DFT results

We ran DFT (PBEsol) on the niobium arsenide(1 0 0) surface in I4$_1$md (5.2 Å thick layer) and found that its average nearest-neighbor distance is 2.551 Å, its film thickness measured between the outermost atomic centers is 3.650 Å and its minimum nearest-neighbour distance is 2.447 Å.
When Ni$_2$GeSi in P2$_1$/m is calculated with PET-OMat-S (machine-learned potential), the minimum optical phonon frequency ω$_{min}$ at the Γ point (imaginary modes negative) is 120.3 cm-1.
In the lab, LaZn (Pm-3m) shows a band gap of 0 eV (B2, a metal, no gap). We ran DFT (PBE) on CsCl-type LaZn and found that its calculated electronic band gap is 0.00 eV.
When the (100) surface of Sc4InN5 in C2/m (13.8 Å film) is calculated with DFT (PBEsol), the average nearest-neighbor distance is 2.119 Å, the film thickness measured between the outermost atomic centers is 12.45 Å and the minimum nearest-neighbour distance is 1.992 Å.
We ran DFT (PBEsol) on a two-dimensional structure of Sc$_3$SbTe$_6$ and found that its EA is 4.94 eV.
We ran MACE-MPA-0 (machine-learned potential) on BaAg2O2 in I41/amd and found that its formation enthalpy is -1.23 eV atom⁻¹.
When Al2GaInN4 in #6 is calculated with DFT (PBE), the Al–neighbour distance averaged over the 4 closest atoms is 1.930 Å.
We ran DFT (PBE) on a F$_\text{i}^{0}$ center in cubic zinc hexafluorozirconate (32 atoms per supercell) and found that its greatest distance moved by any host atom is 1.532 Å.